Computed values

formula, symmetry, functional, remark, mean atomic volume [Å3/atom]
Bi4MgRh2, R-3m, DFT (PBEsol), -, 24.0
F2MnS6, C2/m, r²SCAN+D3(BJ), not the ground state, 18.5
Ba4CuAu3As4, Imm2, DFT (r2SCAN), -, 27.0
GaRh3, Pm-3m, DFT (PBEsol), -, 13.6
ordered Sb2AsTe1.5Se0.5, Cm, rev-vdW-DF2, -, 29.0
V5Se4, I4/m, DFT (r2SCAN), -, 15.9
ordered Mg0.5Hg0.5PbSSe, P2/m, DFT (PBEsol), -, 23.7
scandium dioxide (ScO2), C2/m, PBEsol+U, -, 10.4
CaMgNi2In4, Amm2, PET-OMat-S (machine-learned potential), -, 20.7
NiSi2Ti2, P4/mbm, hybrid DFT (HSE06), -, 13.6
Al3NiPt, P2_1/m, DFT (PBEsol), -, 14.7
CoMnRuSn, F-43m, DFT (r2SCAN), -, 14.3
CoGaHfRh, F-43m, MACE-MPA-0 (machine-learned potential), -, 14.6
Ge6TaZr2, C222, DFT (PBEsol), -, 16.9
CdSnAsSb, Cc, PET-OMat-S (machine-learned potential), -, 32.8
YWN3, C2/c, SevenNet-l3i5 (machine-learned potential), -, 15.9
Nb5Co, P4/mmm, DFT (PBEsol), -, 16.2
As2PSc4Se, P4/mmm, DFT (PBEsol), -, 19.3
HfTaV, P3m1, PET-OMat-S (machine-learned potential), -, 18.1
Cl2F4LuY, I4/mmm, DFT (r2SCAN), -, 24.2
HfNiP, Pnma, DFT (r2SCAN), -, 13.7
AlGa2HfZn3, C2/m, OFR2, -, 17.4
LiO3Ru, Pnma, DFT (PBEsol), -, 9.3
AgBiCuO3, Pc, r²SCANh, -, 14.0